Simulation summary

* CsPaH2F8 in P-3: DFT (r2SCAN) nearest neighbours (H–F) 0.94 Å, nearest neighbours (Pa–F) 2.11 Å, nearest neighbours (Cs–F) 3.11 Å
* Mg2Rh3Sb in Cmmm: DFT (r2SCAN) nearest neighbours (Rh–Sb) 2.63 Å, nearest neighbours (Mg–Rh) 2.70 Å